Simulation summary

At the r²SCAN+rVV10 level, monoclinic AlPt (C2/m) shows a mean density of states in a window of roughly ±0.2 eV centred on E$_{F}$ of 0.173 states/eV per atom, a Fermi velocity averaged over the Fermi surface of 8.109 10⁵ m/s, an intraband plasma frequency ω$_{p}$ (isotropic average) of 4.963 eV, a (ρλ)_avg over directions of 18.99 10⁻¹⁶ Ω m² and an energy difference ΔE with respect to the P213 phase of 76.03 meV atom⁻¹.

At the r²SCAN+rVV10 level, orthorhombic Li$_{5}$Mn (Cmmm) (remark: not the ground state) shows a mean density of states in a window of roughly ±0.2 eV centred on E$_{F}$ of 0.481 states/eV per atom, a spin polarization P close to the Fermi level of -17.93 % and a largest local magnetic moment (spin contribution) of 4.659 Bohr magnetons.

According to mBEEF, AgAl4 (I4/m) has a mean density of states in a window of roughly ±0.2 eV centred on E$_{F}$ of 0.335 states/eV per atom.

According to DFT-LDA, Ga2AlPSb2 (P3m1) (+0.75% uniaxial strain along [1-100]) has a mean density of states in a window of roughly ±0.2 eV centred on E$_{F}$ of 0.049 states/eV per atom.

At the HSE06 hybrid DFT level, orthorhombic AlMo$_{4}$Pt$_{3}$ (Amm2) shows a mean density of states in a window of roughly ±0.2 eV centred on E$_{F}$ of 0.428 states/eV per atom.

According to LAK, cubic Ba$_{2}$NaSr (F-43m) has a mean density of states in a window of roughly ±0.2 eV centred on E$_{F}$ of 1.446 states/eV per atom.

According to r2SCAN meta-GGA, hexagonal BaGa$_{3}$Rh$_{2}$ (P6/mmm) has a mean density of states in a window of roughly ±0.2 eV centred on E$_{F}$ of 0.691 states/eV per atom.

According to r2SCAN meta-GGA, hexagonal AuBa$_{2}$P$_{2}$Pd (P-6m2) (pressurized to 4 GPa) (remark: doubtful: the average over energy may be far from the value at the Fermi level itself, and can even change the other way) has a mean density of states in a window of roughly ±0.2 eV centred on E$_{F}$ of 0.190 states/eV per atom.

At the PBEsol+SOC level, Rb2MoCl4Br2 (I4/mmm) shows a mean density of states in a window of roughly ±0.2 eV centred on E$_{F}$ of 0.621 states/eV per atom, a largest local magnetic moment (spin contribution) of 1.629 Bohr magnetons and a maximum absolute local orbital moment of 0.147 Bohr magnetons.

At the DFT-LDA level, WNb2Si2 (P4/mbm) shows a mean density of states in a window of roughly ±0.2 eV centred on E$_{F}$ of 0.578 states/eV per atom.

According to DFT (PBEsol), orthorhombic Co$_{2}$Si$_{2}$TaTi (Amm2) has a mean density of states in a window of roughly ±0.2 eV centred on E$_{F}$ of 0.775 states/eV per atom.

According to DFT (PBEsol), YPdAs (P-6m2) has a mean density of states in a window of roughly ±0.2 eV centred on E$_{F}$ of 0.395 states/eV per atom, a Fermi velocity averaged over the Fermi surface of 5.007 10⁵ m/s, an arithmetic mean of the Voigt and Reuss shear moduli of 45.47 GPa, an isotropic Young's modulus in the Voigt–Reuss–Hill (VRH) scheme of 120.2 GPa, an elastic stiffness constant C$_{11}$ of 217.3 GPa and an elastic stiffness constant C$_{12}$ of 136.3 GPa.